DFT-r2SCAN gives Al2CV3 (space group #213) a shear modulus of 131 GPa and a Young's modulus of 323 GPa.